First-principles data

Task: estimate the r2SCAN result for chalcopyrite LiInS2.
Answer: magnetic moment per atom 0.00 μ_B/atom

Q: What does anisotropic Eliashberg theory in r²SCAN give for In4SeS4 in I4/m?
A: The r2SCAN superconducting critical temperature from the anisotropic Eliashberg equations is 1.0 K.

Q: What does r²SCAN+rVV10 give for the (111) surface of half-Heusler HfCoBi in F-43m (no spin) (remark: may be polar)?
A: The surface energy per unit area is 1.96 J m-2.

Task: estimate the r2SCAN result for Ba5Ga6O14 in Cmc21.
Answer: formation energy per atom -2.50 eV per atom

Task: estimate the strained cells' levels (r²SCAN, without spin-orbit coupling) result for GeSiTe3 in R-3 (temperature: 600, bands: hse06, carriers: electrons, doping: 19).
Answer: deformation potential constant E_1 for electrons 0.7 eV

Task: estimate the rev-vdW-DF2 result for Re3H in Immm.
Answer: formation energy per atom 0.16 eV per atom

Task: estimate the r²SCAN+rVV10 result for Nb2FeCoSnSb in R3m.
Answer: shear modulus μ 89.3 GPa and elastic modulus (E) 230 GPa

Q: What does r²SCAN+U give for HgNpO4 in Cmmm?
A: The magnetic moment per atom is 0.00 μ_B/atom.

Q: What does r2SCAN give for HfP2O6 in Pa-3?
A: The magnetic moment per atom is 0.00 μ_B/atom.

Task: estimate the r2SCAN result for Gd2O3 in C2/m.
Answer: ρ 8.38 g/cc, energy above the lowest-energy combination of other phases 32 meV atom⁻¹ and cohesion energy 7.00 eV per atom
When Gd2O3 (Ia-3) is measured, the density is 7.407 g/cm³ (291 K, pycnometry).

Task: estimate the r²SCAN+U result for orthoferrite SmFeO3 in Pnma (remark: 4f moments left out).
Answer: magnetic moment per atom 0.00 μ_B/atom
Experimentally, it has a saturation moment per atom of 0.0082 μB (orthoferrite, in a saturating field, weak ferromagnetic moment of canted antiferromagnet).

Q: What does r²SCAN+rVV10 give for K3VO4 in Pnma?
A: The magnetic moment per atom is 0.00 μ_B/atom.

Q: What does r2SCAN give for V6Cr6Ge3Si in Pa-3?
A: The largest local moment is 0.87 μ_B, the saturation magnetisation μ_0M_s is 0.07 T and the magnitude of the spin polarization at the Fermi level is 7 %.

Task: estimate the linear response in r²SCAN result for CrB-type YGe (spin-orbit: if heavy).
Answer: λ 0.32

Task: estimate the r²SCAN+rVV10 result for KNbS2 in P63/mmc.
Answer: formation energy per atom -1.43 eV per atom

Task: estimate the r2SCAN result for Mg2GaSbN4 in Pmn21.
Answer: magnetic moment per atom 0.00 μ_B/atom